When the (010) surface of Ga4N2PAs (No. 8) (thickness t = 5.3 Å) is calculated with HSE06, the calculated band gap is 1.58 eV.